Calculated properties

Task: estimate the LDA result for a (110)-oriented film of intermetallic NiPt (thickness ≈ 8 Å, indexed as {100} in the underlying cubic cell).
Answer: average DOS within approximately ±0.2 eV of the Fermi level 1.769 states/eV per atom, near-EF spin polarization -33.58 % and highest spin moment of any atom 0.665 μB

Q: What does WC give for the (100) surface of NbMo (Cmmm) (11.3 Å film) (remark: doubtful: it includes the strain energy of another functional's geometry)?
A: The surface energy σ is 3.35 J/m2.